Calculated properties

r2SCAN+rVV10 gives a surface Al atom (bonded to 3 N, and to C of the adsorbate; level with the adsorbate-free surface's top heavy atom) beside intact adsorbed AlMe2Cl on bare AlN (10-10) substrate (adsorbate coverage of 1.08 per nm²) (remark: at best metastable, as a reacted form is lower) an Al-N bond length (min) of 1.86 Å, a maximum Al–N bond length of 1.89 Å and a bond length between surface Al and adsorbate C of 2.09 Å.